NaCu(SO4)F (space group C2/c)
functional: r2SCAN+U
compression modulus: 58 GPa

Au2ZrAl (space group Pmmn, orthorhombic), (021) facet
functional: DFT-r2SCAN
E_surf: 1.3 J m-2

MgCo2Mn2O8 (space group Imm2, orthorhombic)
functional: r2SCAN+U
E_form: -1.8 eV atom⁻¹

KAlO2 (space group Fd-3m)
functional: DFT-r2SCAN
magnetic moment: 0.0 μ_B/atom